DFT results

Crystal  Case  Theory  Remark  Result
reaction Ru(PhEt)(chd)* → Ru(cyclo[C(CHCH3)CHCHCHCHCH])(chd)* + H* on Ru(0001) precovered with 0.6 PhEt per nm²  1.59 nm² cell, PhEt: ethylbenzene, chd: 1,3-cyclohexadiene  harmonic transition-state theory on r²SCAN+rVV10//rev-vdW-DF2  the same calculation in rev-vdW-DF2 missed its lab check on clean surfaces' barriers; may be too fast, as any rise to the separated fragments isn't counted  log10 of the forward rate constant in s⁻¹ (200 °C) 10.8; log10 of the forward rate constant in s⁻¹ (300 °C) 11.2; log10 of the forward rate constant in s⁻¹ (400 °C) 11.5
CH3CH2OH(a) → CH2CH2OH(a) + H(a) on the Mo(110) surface with a preadsorbed fluorine density of 10.7 atoms/nm²  slab cell with a surface area of 1.12 nm²  harmonic transition-state theory on r²SCAN+rVV10//rev-vdW-DF2  the same calculation in rev-vdW-DF2 missed its lab check on clean surfaces' barriers; the layer has a lower arrangement that the search missed; the layer rearranges into a higher form than its reference, and a lower one may exist  log10 of the forward rate constant in s⁻¹ (200 °C) 4.3; log10 of the forward rate constant in s⁻¹ (300 °C) 5.7; log10 of the forward rate constant in s⁻¹ (400 °C) 6.6; log10 of the backward rate constant in s⁻¹ (300 °C, per site at unit coverages) 4.5